Calculated properties

At the r2SCAN+rVV10 level, a parallel bilayer of BN in Ab Ab stacking (under a vertical pressure of 2 GPa, sites lettered from the bottom, anions in capitals) (remark: not checked against measurements) shows an energy (enthalpy) relative to Ab Bc stacking of 46.31 meV per unit cell and an interlayer spacing d (between the facing atomic planes) of 3.400 Å.